[r²SCAN] amorphous InGaZnO4, O atom (bonded to 2 In and 1 Zn; 3.02 Å from the defect) at interstitial H (charge -1; as a hydroxyl; nearest metals Ga at 2.5 Å, In at 2.6 Å, Zn at 2.8 Å, Zn at 2.9 Å and In at 3.1 Å) (remark: such values missed their lab check; a learned potential made the glass; it may ionize in a larger cell; metals trap two of the electrons, and in HSE06 such forms are almost never as stable as charge +1): ¹⁷O NMR quadrupolar coupling parameter C_Q = 4.18 MHz, electric-field-gradient (EFG) asymmetry η = 0.66
[B3LYP-D4/C-PCM] aqueous cleavage of the Si-O bond of Si(OH)3-OPO(OH)2 (a cluster model of phosphosilicate glass) by F⁻, 1 M etchant, 3 more waters treated explicitly, associative channel (remark: this method missed its lab check): ΔG at 25 °C from the lower to the upper of the two points defining the ωB97M-V barrier = 44.6 kJ/mol
[PBEsol] theta-CuAl2 (space group I4/mcm), Rh on Cu's site (remark: not checked against measurements): P_min, lowest principal value of the elastic dipole tensor P_ij (P > 0 for expansion) = 1.8 eV, intermediate eigenvalue of the elastic dipole tensor (positive for lattice expansion) = 1.8 eV, largest eigenvalue of the defect force-dipole tensor (positive when the defect expands the lattice) = 2.3 eV
[ωB97M-V//ωB97X-D3(BJ)] gaseous ReO2Cl, name: chlorodioxorhenium: Re 5d character of the excess-electron orbital in the relaxed anion = 69 %, O 2p character of the excess-electron orbital in the relaxed anion = 16 %, Cl 3p character of the excess-electron orbital in the relaxed anion = 9 %, root-mean-square radius of the excess electron's orbital at the optimized anion geometry = 1.5 angstrom